With GGA-PBEsol, we obtain for AcZn2PAs3N (space group Cm) (remark: doubtful: the cell and its end members may not have kept one structure) an energy relative to the composition-weighted average of AcZn2PN4 and AcZn2PAs4 in their I-42m forms of 54.14 meV per atom.